DFT results

At the GGA-PBE level, CaTiS₃ (space group P4mm, tetragonal) (remark: doubtful: the gap is so narrow that the bands may be inverted) shows a hole mass (harmonic mean over directions) of 0.687 m_e.
At the GGA-PBEsol level, PbMgSSe (space group R3m, rhombohedral) shows a hole mass (harmonic mean over directions) of 0.283 m_e.
According to r²SCAN+D3(BJ), BiSbSe₃ (space group Cm, monoclinic) has a hole mass (harmonic mean over directions) of 0.359 m_e.
At the r²SCAN level, Pb₂ZrSnSe₆ (space group Cm, monoclinic) (under +1.5% shear between [100] and [010]) shows a hole mass (harmonic mean over directions) of 1.059 m_e, an energy relative to the unstrained cell of 0.257 meV/atom and a shear stress of 0.160 GPa.
According to GGA-PBE, Sc₂Si₃N₄O₃ (space group P4̄2₁m, tetragonal) has a hole mass (harmonic mean over directions) of 1.897 m_e.
According to optB88-vdW, ordered In₀.₇₅Ga₀.₂₅Te₀.₅S₀.₅ (space group P3m1, trigonal) (-0.75% (0001) biaxial strain) has a hole mass (harmonic mean over directions) of 0.197 m_e, an energy relative to the unstrained cell of 0.677 meV/atom and a mean in-plane stress, positive in tension of -0.497 GPa.
At the GGA-PBE level, ordered Mg₀.₅Zn₀.₅O (space group R3̄m, rhombohedral) (+1.5% (0001) biaxial strain) shows a hole mass (harmonic mean over directions) of 1.183 m_e, an energy relative to the unstrained cell of 4.316 meV/atom and a mean in-plane stress, positive in tension of 4.798 GPa.
At the GGA-PBE level, BeSe (space group P4₂/mnm, tetragonal) shows a hole mass (harmonic mean over directions) of 0.508 m_e.
According to GGA-PBEsol, TaNbO5 (space group Pmm2) has a hole mass (harmonic mean over directions) of 1.902 m_e.
According to r²SCAN+rVV10, ZrTi3O8 (space group C222) (+1% uniaxial strain along [010]) (remark: doubtful) has a hole mass (harmonic mean over directions) of 2.500 m_e.
According to GGA-PBE, ScGa₂AlO₆ (space group R3, rhombohedral) (remark: doubtful) has a hole mass (harmonic mean over directions) of 2.226 m_e.
At the GGA-PBE level, Ba₂SrSn₃O₉ (space group Cmmm, orthorhombic) (remark: doubtful) shows a hole mass (harmonic mean over directions) of 1.035 m_e.
At the PBE+D3 level, GeSiN₂O (space group Cm, monoclinic) (remark: doubtful) shows a hole mass (harmonic mean over directions) of 2.667 m_e.
According to GGA-PBE, ordered Sc₀.₅In₀.₅N (space group I4₁/amd, tetragonal) has a hole mass (harmonic mean over directions) of 0.558 m_e.
At the GGA-PBE level, La₂PbS₄ (space group I4̄2d, tetragonal) (ε_[110] = +1.5%, uniaxial) shows a hole mass (harmonic mean over directions) of 1.010 m_e, an energy relative to the unstrained cell of 0.665 meV/atom and a uniaxial stress, positive in tension of 0.589 GPa.
According to LDA+U, SiWO₅ (space group I4mm, tetragonal) (remark: doubtful) has a hole mass (harmonic mean over directions) of 1.345 m_e.
According to revPBE, wurtzite AlN (space group P6₃mc, hexagonal) (ε_[0001] = +1.6%, uniaxial) has a hole mass (harmonic mean over directions) of 0.740 m_e.
According to WC, ordered Ge₀.₂₅Si₀.₇₅O₂ (space group C2/m, monoclinic) (-1% (100) biaxial strain) has a hole mass (harmonic mean over directions) of 1.299 m_e.
At the GGA-PBE level, ordered Hf₀.₅Zr₀.₅Si₀.₅Ge₀.₅O₄ (space group I4̄m2, tetragonal) (under biaxial strain of +3.6% in the (001) plane, other dimensions fixed) (remark: doubtful) shows a hole mass (harmonic mean over directions) of 2.611 m_e.
At the TPSS level, HfSn₃S₈ (space group C2/m, monoclinic) shows a hole mass (harmonic mean over directions) of 0.754 m_e.
At the r²SCAN level, K₂PdCl₆ (space group Fm3̄m, cubic) (remark: doubtful) shows a hole mass (harmonic mean over directions) of 1.619 m_e.
According to GLLB-SC, Zn₃S₂Se (space group I4̄m2, tetragonal) (under biaxial strain of -1.5% in the (001) plane, other dimensions fixed) has a hole mass (harmonic mean over directions) of 0.376 m_e.
According to GGA-PBEsol, Bi₃AsS₃ (space group R3m, rhombohedral) has a hole mass (harmonic mean over directions) of 0.621 m_e.
At the GLLB-SC level, Au₂BiAsO₈ (space group C2, monoclinic) (remark: doubtful) shows a hole mass (harmonic mean over directions) of 4.928 m_e.